[SCAN] Cu3NbSe3Te (R3m, rhombohedral): computed VBM–CBM gap = 1.41 eV
[AM05] Sc-Pd-Li compound ScPd2Li (Fm-3m, cubic): computed VBM–CBM gap = 0.00 eV